- in-plane diffusion of Ga in the Σ = 7 (321)[-111] symmetric tilt grain boundary of Au (fcc): RPBE (remark: the same calculation in r2SCAN missed its lab check) Ga_Au–V_Au pair migration barrier along [-111] 0.37 eV, Ga_Au–V_Au pair migration barrier along [1-45] 0.37 eV, activation energy for migration of the Ga interstitial or interstitialcy along [-111] 0.57 eV, activation energy for migration of the Ga interstitial or interstitialcy along [1-45] 0.60 eV